Calculated properties

Formula, Space group, Case, Method, Electron work function [eV]
antiperovskite Mn₃ZnN (111) surface, #221, -, r2SCAN meta-GGA, 4.61
Al2 Mg1 Pd2 (01-11) surface, #164, -, r2SCAN meta-GGA, 4.02
Al1 Ge1 Na1 (001) surface, #129, -, DFT (PBE), 2.18
B2 ScAl (211) surface, #221, -, r2SCAN meta-GGA, 3.47
La3 Zn1 (111) surface, #221, -, r2SCAN meta-GGA, 3.00
Nb1 Os2 Sc1 (100) surface, #225, -, r2SCAN meta-GGA, 3.46
LaZn2Al2, I4/mmm, (112) surface, r2SCAN meta-GGA, 3.67
ZrPd2Cd, Fm-3m, (111) surface, r2SCAN meta-GGA, 4.37
L12 ZrIr3, Pm-3m, (110) surface, r2SCAN meta-GGA, 4.39
Y3GaC, Pm-3m, (110) surface, r2SCAN meta-GGA, 2.30
NiAs-type RhBi, P63/mmc, (10-10) surface, r2SCAN meta-GGA, 4.37
LuIr2, Fd-3m, (100) surface, r2SCAN meta-GGA, 4.02